DFT results

| Compound | Space group | Case | Functional | Result |
|---|---|---|---|---|
| witherite (barium carbonate) | - | (100) facet, outermost layer CO₃, subsurface 2 Ba | DFT-r2SCAN | outer atoms move out from slab middle (O) -0.21 Å; outer atoms move out from slab middle (C) -0.20 Å |
| YbHgSn | P6₃mc, hexagonal | (112̄0) facet, outermost layer YbHgSn, subsurface YbHgSn | DFT-r2SCAN | outer atoms move out from slab middle (Hg) 0.14 Å; outer atoms move out from slab middle (Sn) 0.26 Å; outer atoms move out from slab middle (Yb) -0.14 Å |
| BiVO₄ (bismuth vanadium tetraoxide) | Pbcn, orthorhombic | (011) facet, outermost layer BiO (out of BiVO₂), subsurface O, VO (out of BiVO₂) and O | DFT-r2SCAN | outer atoms move out from slab middle (Bi) -0.26 Å; outer atoms move out from slab middle (O) 0.10 Å |
| Sc₂S₃ (discandium trisulfide) | R3̄, rhombohedral | (101̄1) facet, outermost layer a half layer of Sc, subsurface S and S | DFT-r2SCAN | outer atoms move out from slab middle (Sc) -0.73 Å |
| LiAlCl₄ (lithium aluminium chloride) | P2₁/c, monoclinic | (100) facet, outermost layer Cl, subsurface Cl and Al | DFT-r2SCAN | outer atoms move out from slab middle (Cl) -0.04 Å |
| CuAl2-type Ta₂Ni | - | (211) facet, outermost layer Ni, subsurface Ta | DFT-r2SCAN | outer atoms move out from slab middle (Ni) -0.07 Å |
| FeB (iron monoboride) | Cmcm, orthorhombic | (001) facet, outermost layer a half layer of FeB, subsurface FeB | DFT-r2SCAN | outer atoms move out from slab middle (Fe) -0.24 Å; outer atoms move out from slab middle (B) -0.18 Å |
| C₂H₁₀CdCl₄N₂ (ethylenediammonium tetrachlorocadmate) | P2₁/c, monoclinic | (100) facet, outermost layer a half layer of Cd, subsurface Cl | r2SCAN+rVV10 | outer atoms move out from slab middle (Cd) -0.24 Å |
| NaCl-type tin monoarsenide | - | (110) facet, outermost layer SnAs, subsurface SnAs | DFT-r2SCAN | outer atoms move out from slab middle (Sn) -0.17 Å; outer atoms move out from slab middle (As) 0.14 Å |
| InAl2P3 | Cc | (010) surface, ending in InAlP over P | DFT-r2SCAN | outer atoms move out from slab middle (In) -0.40 Å; outer atoms move out from slab middle (Al) -0.49 Å; outer atoms move out from slab middle (P) 0.16 Å |
| HfRuSb | F4̄3m, cubic | (110) facet, outermost layer HfRuSb, subsurface HfRuSb | DFT-r2SCAN | outer atoms move out from slab middle (Hf) -0.17 Å; outer atoms move out from slab middle (Ru) -0.08 Å; outer atoms move out from slab middle (Sb) 0.04 Å |
| Y₄GaCBi | Cmcm, orthorhombic | (001) facet, outermost layer a half layer of Y, subsurface Y₂GaCBi | DFT-r2SCAN | outer atoms move out from slab middle (Y) -0.33 Å |
| CuSbF₆ (cuprous hexafluoroantimonate) | Fm3̄m, cubic | (100) facet, outermost layer F, subsurface CuSbF₄ | DFT-r2SCAN | outer atoms move out from slab middle (F) 0.06 Å |
| LaGa₂Al₂ | I4/mmm, tetragonal | (001) facet, outermost layer a half layer of La, subsurface Ga | DFT-r2SCAN | outer atoms move out from slab middle (La) -0.38 Å |
| SrNb₂O₆ (strontium metaniobate) | C2/m, monoclinic | (201̄) facet, outermost layer O, subsurface Nb | DFT-r2SCAN | outer atoms move out from slab middle (O) -0.33 Å |
| full-Heusler Ru₂MnSi | - | (110) facet, outermost layer Ru₂MnSi, subsurface Ru₂MnSi | DFT-r2SCAN | outer atoms move out from slab middle (Ru) -0.10 Å; outer atoms move out from slab middle (Mn) 0.15 Å; outer atoms move out from slab middle (Si) -0.06 Å |